{"compound": "BaO3Pd", "space_group": "C2/m, No. 12", "method": "r2SCAN", "ΔE relative to P63mc [meV/atom]": 0.44}